{"compound": "α-cristobalite SiO₂(101) surface with 4.9 single silanol groups per nm²", "system": "band of the O-H stretch of weakly hydrogen-bonded OH bonded to Si (the higher in wavenumber of 2 such; one mode per cell) at the reacting site before the step O-HfI3* + H2O → O-HfI2(OH)* + HI (earlier: HfI4 binds at O-H and loses I as HI), cell covering 1.6 square nanometres", "method": "r2SCAN+rVV10", "remark": "such values missed their lab check in r2SCAN+rVV10; rough for a hydrogen-bonded group", "fundamental frequency in the Morse oscillator model [cm-1]": 3590}
{"compound": "OH/H-terminated AlN(10-10) (one OH on each surface Al, one H on each surface N)", "system": "band of the N-H stretch of hydrogen-bonded NH bonded to three Al (one mode per cell) at the reacting site after the step O-H* + HfCl4 → O-HfCl3* + HCl, cell covering 0.9 square nanometres", "method": "r2SCAN+rVV10", "remark": "the product may have lower forms; rough for a hydrogen-bonded group", "fundamental frequency in the Morse oscillator model [cm-1]": 3107}
{"compound": "OH-terminated α-Al₂O₃(0001) with 15.3 bridging OH nm⁻²", "system": "band of the O-H stretch of hydrogen-bonded OH bonded to two Al (3 modes per cell) at the reacting site after the step O-H* + SiCl4 → O-SiCl3* + HCl, cell covering 1.4 square nanometres", "method": "r2SCAN+rVV10", "remark": "such values missed their lab check in r2SCAN+rVV10; the product may have lower forms; rough for a hydrogen-bonded group", "fundamental frequency in the Morse oscillator model [cm-1]": 3590}
{"compound": "NH₂/H-terminated GaN(10-10) (one NH₂ on each surface Ga, one H on each surface N)", "system": "band of the antisymmetric N-H stretch of weakly hydrogen-bonded NH2 bonded to Ga (4 modes per cell) at the reacting site before the step N-H* + HfCl4 → N-HfCl3* + HCl, cell covering 1.0 square nanometres", "method": "r2SCAN+rVV10", "remark": "rough for a hydrogen-bonded group", "fundamental frequency in the Morse oscillator model [cm-1]": 3351}
{"compound": "β-Si₃N₄(10-10) with surface densities of 4.5 nm⁻² for NH₂ and 4.5 nm⁻² for NH", "system": "band of the symmetric N-H stretch of hydrogen-bonded NH2 bonded to Si (one mode per cell) at the reacting site after the step N-H* + SiMe3(NMe2) → N-SiMe3* + HNMe2, cell covering 1.3 square nanometres", "method": "r2SCAN+rVV10", "remark": "such values missed their lab check in r2SCAN+rVV10; the product may have lower forms; rough for a hydrogen-bonded group", "fundamental frequency in the Morse oscillator model [cm-1]": 3264}
{"compound": "(111) face of silicon with one OH grafted onto each outermost silicon atom", "system": "band of the O-H stretch of weakly hydrogen-bonded OH bonded to Si (one mode per cell) at the reacting site after the step O-H* + HfCl4 → O-HfCl3* + HCl, cell covering 1.2 square nanometres", "method": "r2SCAN+rVV10", "remark": "an idealized termination; the product may have lower forms; rough for a hydrogen-bonded group", "fundamental frequency in the Morse oscillator model [cm-1]": 3385}
{"compound": "hydroxylated hexagonal La2O3(0001), with 10.0 OH per nm²", "system": "band of the O-H stretch of weakly hydrogen-bonded OH bonded to three La (the lower in wavenumber of 2 such; one mode per cell) at the reacting site before the step O-H* + HfCl4 → O-HfCl3* + HCl, 1.2 nm² cell", "method": "r2SCAN+rVV10", "remark": "such values missed their lab check in r2SCAN+rVV10; one of several forms of this termination; rough for a hydrogen-bonded group", "fundamental frequency in the Morse oscillator model [cm-1]": 3526}